Simulation summary

r²SCAN+rVV10 predicts that the reaction SiMe3(NMe2) → SiMe3* + NMe2* (dissociative adsorption) on bare Re(0001) (1.05 nm² cell) has a zero-point correction to the adsorption energy before reaction of -0.02 eV and a zero-point correction to the reaction energy (from the separated reactants to the product) of -0.07 eV.

r2SCAN predicts that antipolar orthorhombic ZrO2 (Pbca) with 3.12% of the cations replaced by Y and 1.56% of the anions by H (stress-free, Zr31YO63H SQS supercell, one configuration) (remark: not checked against measurements) has an energy relative to the polar Pca21 phase of -7.8 meV per formula unit.

r2SCAN predicts that rock salt AlN with Li on 12.5% of the cation sites and Si on 25% of the cation sites (stress-free, one quasi-random Al30Si12Li6N48 cell) (remark: the same calculation in r2SCAN+rVV10 missed its lab check) has an energy relative to the wurtzite phase of 384.2 meV per formula unit.

ωB97X-D3(BJ) predicts that the gas-phase ligand-exchange reaction PtCl2(CO)2 + Ga(CH3)3 → Pt(CH3)Cl(CO)2 + Ga(CH3)2Cl has an activation entropy at 298 K and 1 bar (from separated reactants, singlet path) of -187.3 J/(mol K) and a zero-point contribution to the activation enthalpy (from separated reactants, singlet path) of 5.6 kJ/mol.

HSE06 ΔSCF on r²SCAN+rVV10 geometries predicts that a surface O atom (bonded to H and Si, and to Al of the adsorbate; 3.4 Å below the adsorbate-free surface's top heavy atom) beside intact adsorbed AlHMe2 on (101)-oriented α-cristobalite SiO2 with surface concentrations of 2.4 × 10¹⁴ OSi(CH3)3/cm² and 2.4 × 10¹⁴ OH/cm² (adsorption density 0.61 nm⁻²) (remark: its lab check passed, but had no case like this; one of several forms of this termination) has a core-level O 1s binding energy (from the vacuum level of the adsorbate-free surface, calibrated to one measured line) of 538.96 eV and a core-level O 1s binding-energy shift (relative to the substrate's own line) of 1.73 eV.

G0W0@ωB97X-D3(BJ)//ωB97X-D3(BJ) gives gaseous In(NCO)3 (name: tris(isocyanato)indium) a binding energy of occupied level 1 (counted from the highest, with levels of like energy grouped) of 11.6 eV.

PBEsol gives Be on the Ga site (Be_{Ga}) in rhombohedral Ga1 In1 O4 Zn1 in R3m, #160 (ordered model, q = +1) a distance from Be to O (the nearest O) of 1.63 Å, a stretching force constant between Be and O (the nearest O) of 6.2 eV/Å², a distance from Be to O (the 2nd nearest O) of 1.66 Å, a stretching force constant between Be and O (the 2nd nearest O) of 6.1 eV/Å², a distance from Be to O (the 3rd to 4th nearest O) of 1.70 Å and a stretching force constant between Be and O (the 3rd to 4th nearest O) of 2.5 eV/Å².

transition-state theory on ωB97M-V//r²SCAN+rVV10 predicts that the ligand transfer Cl* + Hacnac → acnac* + HCl (acnac = 4-iminopent-2-en-2-olate), which hands acnac to a top Mg atom (originally bonded to 5 Cl) on MgCl2(10-14) (1.56 nm² cell) (remark: r2SCAN+rVV10 missed its lab check on barriers; the products lie above the transition state) has a log10 of the rate constant of crossing the barrier in s⁻¹ (from the adsorbed state, 150 °C) of -6.4, a log10 of the rate constant of crossing the barrier in s⁻¹ (from the adsorbed state, 250 °C) of -2.6 and a log10 of the rate constant of crossing the barrier in s⁻¹ (from the adsorbed state, 350 °C) of 0.0.

HSE06 on r²SCAN geometries (VASP) predicts that O_P at the (111) intrinsic stacking fault in cubic Al1 P1 in F-43m, #216 (+1 charge state, referenced to the corresponding bulk site on the energetically favored side of the polar fault) (remark: not checked against measurements; uncertain by about 0.005 eV from the potential step across the fault) has a site energy (0.4 Å from the fault's middle towards the anion face, in hexagonal stacking) of 0.002 eV and a site energy (2.8 Å from the fault's middle towards the cation face, in hexagonal stacking) of -0.041 eV.

r²SCAN+rVV10 predicts that the band of the S-H stretch of SH bonded to Zn (one mode per cell) at the reacting site before the step S-H* + HfCl4 → S-HfCl3* + HCl on one-third dissociated H2S monolayer on zinc-blende ZnS(110) (one molecule per surface Zn, fragments SH and H) (cell covering 1.2 square nanometres) has a harmonic wavenumber of 2642 cm-1, an anharmonic wavenumber (Morse estimate) of 2536 cm-1 and a harmonic wavenumber with D in place of H of 1896 cm-1.

HSE06 on r²SCAN geometries gives an O atom (bonded to 1 In and 2 Ga; 3.48 Å from the defect) at an O vacancy (charge +2; the missing O was bonded to 2 In and 1 Ga; nearest metals Ga at 2.0 Å, In at 2.1 Å, In at 2.5 Å, In at 3.0 Å and In at 3.2 Å) in In-Ga-O in the amorphous phase (In:Ga at. ratio 1:2) (remark: such values missed their lab check; a learned potential made the glass) a quadrupole coupling C_Q of ¹⁷O of 6.51 MHz.

rev-vdW-DF2 predicts that the reaction Hf(MeCp)2(CH3)* → Hf(MeCp)2* + CH3* on Si-terminated HfSi(210) (axes b < c < a) (remark: this method puts whole depositions too far uphill) has a reaction energy (each species adsorbed separately) of 0.65 eV.

B3LYP-D4/C-PCM predicts that the third transition state in the aqueous oxidation of the Si-Ge bond of Si(OH)-Ge at a corner of a ten-atom cage cut from silicon and capped with H, as on a (111) face, with Si elsewhere (a cluster model of SiGe) by H2O2 (3 further explicit waters, etchant at 1 mol/L, multistep oxidation; at this point: Ge-O forms, Si-Ge breaks, O-O breaks and 3 H transfers) has a Si-Ge distance (bond to the leaving group) of 2.584 Å and a magnitude of the imaginary frequency of 363 cm-1.

RPBE//rev-vdW-DF2 predicts that the decomposition of adsorbed SiH3Cl to adsorbed SiH2Cl and adsorbed H on silicon-terminated C54 TiSi2(111) with 8.8 preadsorbed bromine atoms per square nanometer (1.36 nm² of surface per periodic cell) (remark: the surface itself rearranges; the layer rearranges into a lower form than its reference; the layer has a lower arrangement that the search missed; the barrier may be too high, as the path starts above the reactants' lowest state; counts from the reactant's rearranged layer; the top may be too high, as its layer is in a higher form than the reactant's; the search may have missed a lower arrangement of the layer; may include a further rebuilding of the surface; the layer is metastable; the reactant is unbound in this method, so this means little) has an activation barrier from the adsorbed reactant of 2.79 eV.

PBEsol predicts that diffusion of the interstitial H along the coincidence interface of tetragonal MoSi2(110) with β-Si3N4(0001) (3:1 supercell match, relative rotation 29.9°, with the strain (3.1% and 2.8%) applied to Si3N4) (remark: the same calculation in r2SCAN missed its lab check; an idealized interface; some host atoms leave their sites in the lowest form) has a segregation energy from the same defect in bulk MoSi2 (negative if bound) of -1.79 eV.

r2SCAN gives layered hexagonal (held flat) AlN with Mg on 25% of the cation sites and Hf on 25% of the cation sites, with the dopants filling whole columns along c (unstrained Al24Mg12Hf12N48 supercell) (remark: not checked against measurements) an energy relative to the wurtzite phase of 60.2 meV per formula unit.

r²SCAN+rVV10 predicts that a single Ni adatom on Ir(111) under 1.5% of biaxial compression (remark: not checked against measurements) has a hopping diffusion barrier in the easiest direction of 0.246 eV.

r2SCAN gives Zn interstitial at the Al-core 90° Shockley partial dislocation in cubic Al1 As1 in F-43m, #216 (Burgers vector 1/6⟨112⟩, line along ⟨110⟩, glide plane (111), core structure: glide set, with the double-period reconstruction, one defect per 16.1 Å of line) (remark: this method missed its lab check in Si; includes the potential of a charged line, which depends on the cell) a binding energy to the dislocation (positive if they attract, charge +2) of 1.67 eV and a binding energy to the dislocation (positive if they attract, charge +1) of 1.31 eV.

r²SCAN+rVV10 gives a lone In ad-atom on Al(110) (remark: this method missed its lab check on barriers) a hopping diffusion barrier in the easiest direction of 0.421 eV, a hopping diffusion barrier in the second easiest direction of 0.705 eV and a barrier for exchange with a surface atom of 0.613 eV.

r2SCAN predicts that an interstitial Ir atom (Ir_{i}) in trigonal N1 Nb2 in P-31m, #162 (remark: not checked against measurements; a lower, disordered structure isn't counted) has a solution energy (against bulk Ir) of 5.86 eV.

PBEsol ΔSCF on r²SCAN geometries gives a Ta atom (bonded to 5 N at 2.22 to 2.28 Å; 1.8 Å from the defect's centre; 4.4 Å into the electrode from the electrode's outer plane) at an N vacancy (4.4 Å into the electrode from the electrode's outer plane) in a stack of TaN(001)/a-Al2O3/TaN(001) stack with 4.8 extra O atoms per nm² (remark: atoms' shifts narrowly missed their lab check; one small model of the interface; the stack has a lower, rebuilt form) a difference of the Ta 4f binding energy from that of gaseous TaF5 (the solid's counted from the Fermi level, and the gas's from the vacuum level) of -11.67 eV, a core-level Ta 4f binding-energy shift (relative to the mean line inside the electrode without the defect) of -0.38 eV, an initial-state part of the Ta 4f shift (relative to the mean line inside the electrode without the defect) of -0.42 eV and a final-state (screening) part of the Ta 4f shift (relative to the mean line inside the electrode without the defect) of 0.04 eV.

r²SCAN-D4/SMD//B3LYP-D4 gives hydrolytic cleavage of the B–N bond of the BN cluster B(OH)2-NHBH2 in aqueous solution (microsolvated by 3 additional waters, in pure water, associative channel) (remark: this method missed its lab check; the change with temperature is unreliable; a lower path may exist) a log10 of the Eyring rate per bond in s⁻¹ (80 °C, in pure water) of -1.3 and a log10 of the Eyring rate per bond in s⁻¹ (160 °C, in pure water) of -0.1.

harmonic transition-state theory on rev-vdW-DF2 predicts that loss of one I atom from adsorbed AlFI to the surface, forming AlF* and I*, on Al-terminated Ni2Al3(10-11) (remark: this method missed its lab check on barriers) has a log10 of the forward rate constant in s⁻¹ (200 °C) of 9.2, a log10 of the forward rate constant in s⁻¹ (300 °C) of 9.6, a log10 of the forward rate constant in s⁻¹ (400 °C) of 10.0 and a log10 of the backward rate constant in s⁻¹ (300 °C, per site at unit coverages) of 5.0.

ωB97X-D3(BJ) gives the gas-phase oxidative addition Rh(C2H4)Cp + H2S → RhH(C2H4)Cp(SH) a S-H distance (broken bond, in the product) of 2.50 Å, a S-H Mayer bond order (broken bond, in the product) of 0.06, a Rh-S distance (new bond in the product) of 2.32 Å, a Rh-S Mayer bond order (new bond in the product) of 0.93, a Rh-H distance (new bond in the product) of 1.53 Å and a Rh-H Mayer bond order (new bond in the product) of 0.81.

HSE06 on r²SCAN+rVV10 geometries gives an antiparallel MgBr2/HfSe2 heterobilayer with AbC AcB stacking (MgBr2 on top) (site order bottom to top, uppercase = anion, coherently strained layers) (remark: not checked against measurements) a valence band maximum relative to the vacuum above (at Γ) of -6.088 eV, a share of the valence band maximum on layer 1 from the bottom of 100 %, a share of the valence band maximum on layer 2 from the bottom of 0.00 %, a conduction band minimum relative to the vacuum above (at M) of -4.706 eV, a share of the conduction band minimum on layer 1 from the bottom of 100 % and a share of the conduction band minimum on layer 2 from the bottom of 0.00 %.

DD-r²SCAN gives Hf on La's site next to N on O's site in hexagonal La2O3 in P-3m1 (in its lowest form at each charge) (remark: the supercell may bias an open shell's anisotropy; not checked against measurements) a slope of the formation energy with tensile biaxial strain in the (001) plane (charge +3, Fermi level at the valence band top) of 13 meV/%, a slope of the formation energy with tensile strain under uniaxial stress along [100] (charge +3, Fermi level at the valence band top, minimum over orientations) of -16 meV/% and a slope of the formation energy with tensile strain under uniaxial stress along [100] (charge +3, Fermi level at the valence band top, maximum over orientations) of 22 meV/%.

r²SCAN+rVV10 predicts that a surface N atom (bonded to 2 H, and to C of the adsorbate; accepting an H bond from N, donating an H bond to N; 0.9 Å above the adsorbate-free surface's top heavy atom) beside reacted CO (turned into CH2NO (with NH2 from the slab, on Ga)) on (10-10) surface of GaN with one NH2 group bound to each outermost gallium atom and one hydrogen atom to each outermost nitrogen atom (adsorption density 1.01 nm⁻²) (remark: other products may be lower) has a shortest bond length N-H of 1.02 Å, a longest bond length N-H of 1.03 Å, a bond length N-C (to the adsorbate) of 1.37 Å, a hydrogen-bond length from H to its acceptor (accepted from N) of 2.39 Å and a hydrogen-bond length from H to its acceptor (donated to N) of 2.01 Å.

HSE06 gives an interstitial Ni atom (Ni_{i}) in corundum (Al2O3) (charge -1, spin 1/2, about C1 symmetry, nucleus: O with 4 Al at 1.81 to 2.01 Å and 1 Ni at 2.22 Å, 2.22 Å from the atom with the most spin) (remark: this charge is never the stable one) an isotropic ¹⁷O hyperfine coupling a of -206 MHz, an axial ¹⁷O hyperfine coupling b (A∥ = a + 2b) of -10.8 MHz, a quadrupole coupling eQVzz/h of ¹⁷O of 1.29 MHz, a field-gradient asymmetry η of 0.88, a net spin on the atom (in its Voronoi cell) of 0.088 electrons and a net s spin on the atom (in its PAW sphere) of 0.021 electrons.

r²SCAN+rVV10 gives a bilayer of BiTeBr (Te-Bi-Br from the bottom) on BiTeBr (Br-Bi-Te from the bottom) in AcB CbA stacking (sites lettered from the bottom, anions in capitals) (remark: not checked against measurements) a calculated band gap of 1.57 eV.

HSE06 on r²SCAN+rVV10 geometries predicts that planar-constrained hexagonal h-AlN with 4.17% of the cations replaced by Li and 4.17% by P (stress-free, Al44Li2P2N48 SQS supercell, one configuration) (remark: not checked against measurements) has a highest filled level relative to the wurtzite phase's (aligned at the anions) of 0.51 eV and a lowest empty level relative to the wurtzite phase's (aligned at the anions) of -0.30 eV.

r²SCAN+rVV10 gives Rh on the Ga site (Rh_{Ga}) in tetragonal Al1 Ga1 Sb2 in P-4m2, #115 (chemically ordered alloy) a Bader charge of the Rh atom (defect charge +1) of -0.41 e.

r²SCAN ΔSCF on r²SCAN+rVV10 geometries predicts that a C atom (bonded to N and 3 C) of intact adsorbed tBuNH2 on adsorbate-free Cu (111) facet (adsorption density 1.14 nm⁻²) (remark: its lab check passed, but had no case like this; the hole is probably overscreened in this small cell) has a core-level C 1s binding energy (from the Fermi level, calibrated to one measured line) of 286.53 eV.